Computed values

When Ir3NbHf4 [#139] is calculated with r²SCAN, the real relative permittivity (n² − k²) at 633 nm is 6.7 and the absorptive part ε2 of the complex permittivity for 633 nm light is 29.
When Sr2Zn4SnSi3 [P-4m2] is calculated with r²SCAN, the real relative permittivity (n² − k²) at 633 nm is 14 and the absorptive part ε2 of the complex permittivity for 633 nm light is 18.
When Ni2ZrLaP2 [#164] is calculated with r²SCAN, the real relative permittivity (n² − k²) at 633 nm is 6.2 and the absorptive part ε2 of the complex permittivity for 633 nm light is 13.
When GaMg2SrGe [#107] is calculated with r²SCAN, the real relative permittivity (n² − k²) at 633 nm is -1.6 and the absorptive part ε2 of the complex permittivity for 633 nm light is 21.
We ran r²SCAN on Zn5Ta [#65] and found that its real relative permittivity (n² − k²) at 633 nm is 6.5 and its absorptive part ε2 of the complex permittivity for 633 nm light is 21.
We ran r²SCAN on NbTi4SiSb2 [#140] and found that its real relative permittivity (n² − k²) at 633 nm is -1.4 and its absorptive part ε2 of the complex permittivity for 633 nm light is 16.
When Au3RhSr2Ge4 [#115] is calculated with r²SCAN, the real relative permittivity (n² − k²) at 633 nm is -7.6 and the absorptive part ε2 of the complex permittivity for 633 nm light is 11.
We ran r²SCAN on Zn2Y2Se [#166] and found that its real relative permittivity (n² − k²) at 633 nm is -2.7 and its absorptive part ε2 of the complex permittivity for 633 nm light is 9.0.
When hafnium diphosphide [#62] is calculated with r²SCAN, the real relative permittivity (n² − k²) at 633 nm is 13 and the absorptive part ε2 of the complex permittivity for 633 nm light is 16.
When Sn3Pt4SrBa2 [#115] is calculated with r²SCAN, the real relative permittivity (n² − k²) at 633 nm is -5.6 and the absorptive part ε2 of the complex permittivity for 633 nm light is 13.
We ran r2SCAN+rVV10 on BiAgCa [#189] and found that its real relative permittivity (n² − k²) at 633 nm is 24 and its absorptive part ε2 of the complex permittivity for 633 nm light is 17.
We ran r²SCAN on Ag3RuY4 [#123] and found that its real relative permittivity (n² − k²) at 633 nm is -2.6 and its absorptive part ε2 of the complex permittivity for 633 nm light is 12.